gas-phase dissociative electron attachment e⁻ + AlMe2(OAc) → AlMe(OAc) + CH3⁻ by r2SCAN-D4//ωB97X-D3(BJ) (remark: not checked against measurements) => 0 K thermochemical threshold energy 3.55 eV
the gas-phase dissociative electron attachment e⁻ + As(tBu)Cl2 → AsCl2⁻ + tBu by r2SCAN-D4//ωB97X-D3(BJ) (remark: not checked against measurements; a ground state's spin is unsure) => 0 K thermochemical threshold energy 0.57 eV
the gas-phase dissociative electron attachment e⁻ + BMe(NH2)2 → B(NH2)2⁻ + CH3 by PBE0-D3(BJ)//ωB97X-D3(BJ) (remark: not checked against measurements) => 0 K thermochemical threshold energy 4.44 eV
the gas-phase ion-pair formation e⁻ + Nb(NtBu)Br2 → NbBr2⁻ + NtBu⁺ (rearranged) + e⁻ by PBE0-D3(BJ)//ωB97X-D3(BJ) (remark: not checked against measurements; a ground state's spin is unsure) => 0 K thermochemical threshold energy 9.49 eV
the gas-phase dissociative electron attachment e⁻ + CFClBr → CFBr + Cl⁻ by r2SCAN-D4//ωB97X-D3(BJ) (remark: not checked against measurements) => 0 K thermochemical threshold energy -0.74 eV
the gas-phase dissociative ionization e⁻ + FeH2(CO)4 → FeH2(CO)3 + CO⁺ + 2 e⁻ by B2GP-PLYP-D3(BJ)//ωB97X-D3(BJ) (remark: not checked against measurements) => 0 K thermochemical threshold energy 16.52 eV
gas-phase ion-pair formation e⁻ + AlMe2(NHMe) → AlMe2⁻ + NHMe⁺ (rearranged) + e⁻ by CCSD(T)//ωB97X-D3(BJ) (remark: not checked against measurements) => 0 K thermochemical threshold energy 9.38 eV
gas-phase dissociative electron attachment e⁻ + SnCl3(dmae) → SnCl3⁻ + dmae, dmae: 2-dimethylaminoethoxo by PBE0-D3(BJ)//ωB97X-D3(BJ) (remark: not checked against measurements) => 0 K thermochemical threshold energy -0.56 eV
gas-phase reaction e + CF₂Cl₂ → CFCl₂ + F⁺ + 2e by PBE0-D3(BJ)//ωB97X-D3(BJ) => 0 K thermochemical threshold energy 22.16 eV
gas-phase dissociative electron attachment e⁻ + Si(nPr)Cl → SiCl + nPr⁻ by PBE0-D3(BJ)//ωB97X-D3(BJ) (remark: not checked against measurements) => 0 K thermochemical threshold energy 3.04 eV
the gas-phase ion-pair formation e⁻ + SnCl3 → SnCl2⁺ + Cl⁻ + e⁻ by CCSD(T)//ωB97X-D3(BJ) (remark: not checked against measurements) => 0 K thermochemical threshold energy 8.25 eV
the gas-phase dissociative ionization e⁻ + SeMe(CF3) → Se(CF3)⁺ + CH3 + 2 e⁻ by ωB97M-V//ωB97X-D3(BJ) (remark: not checked against measurements) => 0 K thermochemical threshold energy 12.76 eV
gas-phase dissociative ionization e⁻ + InH3(NMe3) → InH2(NMe3)⁺ + H + 2 e⁻ by ωB97M-V//ωB97X-D3(BJ) (remark: not checked against measurements) => 0 K thermochemical threshold energy 8.61 eV
OH⁻ + Re(OH) fragmentation channel in DEA to gaseous Re(OH)₂ by CCSD(T)//ωB97X-D3(BJ) (remark: not checked against measurements; a ground state's spin is unsure) => 0 K thermochemical threshold energy 2.72 eV
gas-phase dissociative electron attachment e⁻ + SnH2Et2 → SnHEt2⁻ + H by CCSD(T)//ωB97X-D3(BJ) (remark: not checked against measurements) => 0 K thermochemical threshold energy 1.52 eV
the gas-phase dissociative electron attachment e⁻ + PhEt → C8H9⁻ (SMILES C[CH]c1ccccc1) + H, parent molecule: ethylbenzene by CCSD(T)//ωB97X-D3(BJ) (remark: not checked against measurements) => 0 K thermochemical threshold energy 2.93 eV